compound, space group, theory, result, expt.
reidite (zirconium silicate), "I41/a, #88", GGA-PBEsol, formation energy -3.17 eV/atom, "ZrSiO4 (zircon, I41/amd): formation enthalpy -2023.8 kJ/mol, or -3.4959 eV/atom (298 K)"
monoclinic Al2 Ge1 In2 Te4, "C2, #5", r²SCAN+rVV10, density 5.05 g/cm³; cohesive energy 3.40 eV/atom, -
orthorhombic Ga2 Ge2 S7, "Cmc21, #36", r²SCAN, formation energy -0.57 eV/atom, -
monoclinic Hf1 O12 S4 Zr7, "P21, #4", r²SCAN, lattice thermal conductivity along a at 300 K by the Boltzmann equation in r2SCAN 4.17 W/(m K); lattice thermal conductivity along b at 300 K by the Boltzmann equation in r2SCAN 7.95 W/(m K); lattice thermal conductivity along c at 300 K by the Boltzmann equation in r2SCAN 7.13 W/(m K); free path beyond which half of the heat is carried at 300 K by the Boltzmann equation in r2SCAN 32.6 nm; mean lattice thermal conductivity with one isotope of each element at 300 K by the Boltzmann equation in r2SCAN 6.48 W/(m K); share of the heat-carrying phonons' scattering that is by four-phonon collisions at 300 K by the Boltzmann equation in r2SCAN 2.7 %, -